Computed values

baddeleyite-type HfO₂, vacancy–W defect pair (V_Hf–W_Hf), total magnetic moment 1 μB for q = -1 and 0 μB for q = -2 by HISS (remark: one charge is never the lowest (negative U); such values missed their lab check) -> Eem^vert (e⁻ capture, initial q = -1) 2.75 eV, vertical photoionization energy for electron emission from charge state -2 6.12 eV
diamond cubic Si in Fd-3m, Au on Si's site next to interstitial Fe, charge +1, spin 1, about Cs symmetry, nucleus: Au with 4 Si at 2.33 to 2.49 Å and 1 Fe at 2.59 Å, part of the defect, 2.59 Å from the atom with the most spin by r2SCAN on HSE06 geometries (remark: transition-metal guests' couplings missed their lab check; may be spin-contaminated; the orbital term is left out, and may be large) -> ¹⁹⁷Au isotropic hyperfine coupling constant 33.9 MHz, dipolar part T of the ¹⁹⁷Au hyperfine coupling (A∥ = a_iso + 2T) -4.59 MHz
formation of RhH₂(SiCl₃)(CO)₃ from RhH(CO)₃ and SiHCl₃ by gas-phase oxidative addition by ωB97X-D3(BJ) -> ΔS_rxn at 298 K and 1 bar -175.7 J/(mol K), ΔZPE of reaction 4.8 kJ/mol
(Zn, Hf)-codoped w-AlN with Zn on 8.33% and Hf on 8.33% of cation sites, film orientation (0001), biaxial strain +2%, one Al₄₀Zn₄Hf₄N₄₈ SQS, switching path: uniform, via layered hexagonal by r2SCAN+rVV10 -> mean anion displacement relative to the cations 1.056 Å, path-averaged dynamical charge of the anion -3.02 e
hexagonal NbB₂ in No. 191, vacancy-mediated Fe diffusion, substitutional on the Nb site, paired with V_Nb by optB86b-vdW on r2SCAN geometries (remark: not checked against measurements) -> solute–vacancy binding enthalpy at 0 K (positive when the pair is bound) -0.02 eV
amorphous SiO2 with 4.1 OH per nm², band of the umbrella of CH3 bonded to C (mixed with the wag of CH2 bonded to C and N; one mode per cell) at the reacting site after the step O-H* + (O)2Hf(NEtMe)2* → (O)3Hf(NEtMe)* + HNEtMe (earlier: Hf(NEtMe)4 binds at O-H and loses NEtMe as HNEtMe, then the grafted group loses NEtMe as HNEtMe to another O-H), 1.5 nm² cell by DFT-PBEsol (remark: such values missed their lab check in r2SCAN+rVV10; one small patch, and a learned potential made the glass; the product may have lower forms) -> harmonic normal-mode frequency 1331 cm⁻¹
a 3-atom Ni cluster on β-Si3N4(10-10) with 4.5 NH2 and 4.5 NH per nm², unreacted with the surface by DFT-PBEsol (remark: the same calculation in r2SCAN+rVV10 missed its lab check; may include a change of the surface itself; an atom lies within the surface; the flat form isn't level) -> flat-lying to heaped or upright conversion energy 0.34 eV
transition state of the gas-phase protolysis NiCp(NO) + HCOOH → Ni(HCOO)(NO) + CpH, along the singlet reaction coordinate by ωB97X-D3(BJ) (remark: spin-contaminated) -> magnitude of ν_imag 1211 cm⁻¹, Hirshfeld charge of the first reactant fragment 0.17 e, absolute net spin density on the first-reactant fragment 0.03
wurtzite AlN in P63mc, O on N's site next to Ti on Al's site, charge 0, spin 1, about Cs symmetry by DD-PBE0 on HSE06 geometries -> N↑ − N↓ summed over all Al atoms 0.13 electrons, N↑ − N↓ summed over all N atoms 0.17 electrons, N↑ − N↓ summed over all O atoms 0.07 electrons, N↑ − N↓ summed over all Ti atoms 1.63 electrons
substrate-free single-layer h-BN, one impact of a neutral 15 eV Ar atom, incident along the normal, aimed at a point 0.1 Å from the middle of the widest gap between the top atoms, on a line that passes 1.35 Å from N at the top and 1.38 Å from B at the top, slab at 0 K by r2SCAN molecular dynamics (remark: one trajectory, not a mean) -> kinetic energy of the atoms remaining in or on the target in the last MD frame (152 fs) 7.17 eV, increase in potential energy at the end of the 152 fs run 6.17 eV, time-integrated power lost through damping to the surrounding solid at the end of the 152 fs trajectory 0.41 eV
cubic ZnSe, Se antisite on the Zn site (Se_Zn), total magnetic moment 0 μB for q = 0 and 1 μB for q = -1 by DFT (r2SCAN) (remark: this method missed its lab check) -> (0/1−) level relative to the valence band maximum 1.50 eV, (0/1−) level's depth below the conduction band minimum 0.37 eV
intermediate complex in the ligand exchange HfHI₃ + BH₃ → HfH₂I₂ + BH₂I in the gas phase, spin singlet, original and newly formed bonds coexisting by r2SCAN-D4//ωB97X-D3(BJ) (remark: not checked against measurements) -> enthalpy minus the summed enthalpies of the isolated reactants, all at 298 K -104.9 kJ/mol
an extra Na atom in amorphous HfAl2O5, charge +1, mean over cells by DFT (r2SCAN) (remark: a learned potential made the glass) -> Bader charge of Na at the transition state of migration 0.84 e, M_tot at the migration TS 0.0 μ_B, d_min(Na–X), X = any atom, migration saddle point 2.12 Å, saddle-point strain energy of the amorphous network during migration 0.44 eV
the gas-phase protolysis In(CH3O)2(CH3) + CH3OH → In(CH3O)3 + CH4 by CCSD(T)//ωB97X-D3(BJ) (remark: the same calculation in ωB97M-V missed its lab check on activation energies; its basis overbinds saddles with such heavy atoms, so the barrier is probably too low) -> H(TS) − H(separated reactants) at 298 K on the singlet (S = 0) surface 68.8 kJ/mol
ClF3 adsorbed on hydroxylated β-Ga2O3(010), with 5.8 terminal OH and 5.8 bridging OH per nm², coverage 0.73 per nm², reacted: split into F2Cl (on O) and F (on Ga), 1 Cl-F bond opened by r2SCAN+rVV10 (remark: not checked against measurements; other products may be lower) -> reactive chemisorption energy, gas-phase reference (negative = exothermic) -2.56 eV
wet HF + HCl etching of the Si–O bond in Si(OH)₂–O of the cyclic strained-SiO₂ model Si(OH)₂O(SiH₂O), aqueous, associative mechanism, 3 additional explicit waters, preformed etchant complex at 1 mol/L by DLPNO-CCSD(T)/CBS//B3LYP-D4 plus ωB97M-V/SMD solvation (remark: this method missed its lab check) -> Gibbs free energy barrier at 25 °C (largest rise from the reactants or any preceding minimum) 29.9 kJ/mol, log10 of the reaction rate per bond in 1/s from the Eyring equation at 25 °C with the preassociated etchant complex at 1 M 7.6